When the band of the C-H stretch of CH3 bonded to N (one mode per cell) at the reacting site after the step O-H* + SiMe3(NMe2) → O-SiMe2(NMe2)* + CH4 on amorphous SiO2 with 4.1 OH per nm² (1.5 nm² cell) is calculated with DFT (PBEsol) (remark: one small patch, and a learned potential made the glass; the product may have lower forms), the mean length of the bonds involved in the stretch is 1.105 angstrom.
We ran DFT (PBEsol) on the band of the antisymmetric Si-N stretch of NH bonded to two Si (mixed with the bend of SiH bonded to three N; bend of NH bonded to two Si; 9 modes per cell) on β-Si3N4(0001) with 6.0 Si-H and 6.0 NH per nm² (1.5 nm² cell) and found that its mean length of the bonds involved in the stretch is 1.723 angstrom.